Formula  Space group  Case  Functional  Remark  Mean electron effective mass [electron masses]  experiment
Cu2InAlO4  P-3m1  -  revPBE  -  0.53  -
SrFe2P4O14  P-1  +1.5% biaxial strain in the (001) plane  DFT-PBEsol  not the ground state; doubtful  6.67  -
K3Ca2Cl7  I4/mmm  -  DFT (LDA)  -  0.43  -
ordered PbS0.5Se0.5  Imma  -  DFT-PBE  -  0.16  -
FeO4  C2/c  -  r²SCAN+D3(BJ)  -  1.88  -
HfGeSi2O8  Pm  -  DFT-PBEsol  -  0.58  -
Ag2TaNbO6  R3  -  RPBE  doubtful  0.92  -
GeSiO4  Cc  -  BLYP  -  0.53  -
YLuTa2O8  C2  +2.4% (001) biaxial strain  DFT-r2SCAN  -  1.66  -
bismuth sesquioxide  P-3m1  -  DFT-PBE  -  0.27  -
ScGaAl2N4  Cm  -4.5% strain applied along the [010] axis  DFT-PBE  -  0.29  -
MgAl2O4  R3m  -1.5% biaxial strain in the (0001) plane, other dimensions held  LAK  -  0.40  -
tungsten triselenide  P4/ncc  -3% (001) biaxial strain  GFN1-xTB (tight binding)  -  1.13  -
TiSi2GeO8  P-1  -  LDA+U  -  1.62  -
InSbSe2Te  R3m  -  LAK  doubtful  0.24  -
Mg3Cd4HgSe8  Pm  ε_biax = +2% in the (010) plane, all other strains zero  DFT (LDA)  -  0.08  -
In2Al2P3As  R3m  -  RPBE  doubtful  0.12  -
PbZrO2Se  P4mm  -2% biaxial strain in the (100) plane  DFT (LDA)  -  0.60  -
rock-salt potassium iodide  -  -  PBE+SOC  -  0.33  electron mass = 0.536 m_e (polaron mass, low temperature, cyclotron resonance)
Sn2GeSi3N8  Pm  -  DFT-PBE  -  0.31  -
TiPtS4  P2/m  on the lattice of HfPtS4  PBE+D3(BJ)  doubtful  1.38  -
SrMgCl4  R-3m  -  LDA (VWN)  -  0.37  -
HfZrTi2O8  Pm  ε = +3% along [010], all other strain components zero  DFT-PBEsol  -  1.39  -
Mg3Ag2S4  P-43m  -  PBE+D3(BJ)  -  0.15  -
GeZr2SiO8  Cmm2  keeping the HfZr2SiO8 lattice  DFT-PBE  -  0.57  -
MgZnO2  Cm  +0.75% uniaxial strain along [100]  DFT-PBE  -  0.26  -
In2Ga2Se3Te  P3m1  -  DFT-r2SCAN  doubtful: the gap is so narrow that the bands may be inverted  0.08  -
Sr2TiSnO6  P4/mmm  at p = 7.5 GPa  DFT-PBEsol  doubtful  1.69  -
Ca2ScSbO6  I4/m  -  WC  -  0.61  -
CaZrCSe  P3m1  -  vdW-DF  doubtful  4.69  -
cesium hexaiodoplatinate(IV)  Fm-3m  +2.4% (111) biaxial strain  DFT-PBEsol  -  0.36  -
Sc2ZnSiO6  P2_1/c  under +1.5% shear between [100] and [010]  DFT (LDA)  -  2.08  -